a-In-Zn-O (cation ratio In:Zn = 1:1), O atom (bonded to 2 In and 2 Zn; 2.88 Å from the defect) at interstitial H (charge -1; as H on metal; nearest metals Zn at 1.7 Å, In at 1.9 Å, Zn at 2.9 Å, Zn at 3.3 Å and Zn at 3.4 Å)
functional: LAK on r²SCAN geometries
remark: such values missed their lab check; a learned potential made the glass; usually not the lowest form at this charge; includes a lasting rearrangement of the glass
quadrupole coupling C_Q of ¹⁷O: -2.27 MHz

α-AlF3(11-20), ligand transfer F* + TiCl4 → Cl* + TiFCl3, which hands Cl to a top Al atom (originally bonded to 5 F), 1.39 nm² cell
functional: r²SCAN+rVV10
remark: this method missed its lab check on barriers; a higher saddle may lie on the way; a lower path may exist; a more strongly bound state lies off this path
overall barrier (largest rise from any state to a later one, desorption included): 1.73 eV

a-In-Zn-O (cation ratio In:Zn = 5:1), Zn atom (bonded to 4 O; 3.57 Å from the defect) at an O vacancy holding two H (charge +2; as one H on metal and a hydroxyl; the missing O was bonded to 3 In; nearest metals In at 1.9 Å, In at 2.2 Å, In at 2.7 Å, In at 3.1 Å and In at 3.3 Å)
functional: DFT-r2SCAN
remark: such values missed their lab check; a learned potential made the glass
quadrupole coupling C_Q of ⁶⁷Zn: 21.1 MHz
field-gradient asymmetry η: 0.20

a-ZrSiO$_4$, one triplet O2 molecule, at one cell's bottleneck, in a ring of 5 Zr, 4 Si and 9 O atoms, centred 2.01 Å from the nearest atom of the undisturbed glass, closest contact O to O 2.44 Å
functional: rev-vdW-DF2 on r²SCAN+rVV10 geometries
remark: not checked against measurements; a learned potential made the glass; bonds of the glass change; the search can miss sites where the gas takes an electron or reacts
barrier to permeation (highest point of the easiest path through the glass, relative to the free gas): 1.19 eV
barrier to diffusion (highest point of the easiest path through the glass, relative to the lowest site): 0.93 eV

bare rutile TiO2(110), ordered monolayer of the amine C10H6F17N (R-NH2 → RNH2*, R = 1H,1H,2H,2H-perfluorodecyl), 2.61 molecules per nm², 1 per cell
functional: rev-vdW-DF2
remark: this kind of calculation missed its lab check; sensitive to the slab's thickness
monolayer thickness (from the uncoated surface's top atom to the molecules', not counting H): 10.0 Å

Si(001)/nitrided SiO$_2$/HfO$_2$ stack, added F atom (bonded to 1 Si at 1.60 Å; 0.9 Å into the amorphous SiO2 from the Si/SiO2 interface at the channel's lower face) at a Si dangling bond (backed by two Si and one O) with added F (charge 0; 0.2 Å into the amorphous SiO2 from the Si/SiO2 interface at the channel's lower face) in a stack
functional: PBEsol ΔSCF on HSE06 geometries
remark: atoms' shifts narrowly missed their lab check; one small model of the interface
core-level F 1s binding energy (from the valence band maximum of Si, calibrated to one measured line): 685.76 eV

HCl adsorbed on the Cl-precovered (6.9 nm⁻²), Al/Rh-terminated RhAl(110) surface, 1.01 nm² cell
functional: rev-vdW-DF2
remark: this method missed its lab check on clean surfaces; an adsorbed state may be short-lived
adsorption energy (negative if bound): -0.34 eV

Ru$_2$Al$_3$ (space group I4/mmm, tetragonal), Au diffusing by the vacancy mechanism, starting from Au on Al's site and a vacancy of Al, whose lowest pair has Au moved to Ru's site
functional: RPBE on r²SCAN geometries
remark: the same calculation in r2SCAN missed its lab check; an upper bound
activation energy of diffusion at a fixed vacancy concentration: 0.72 eV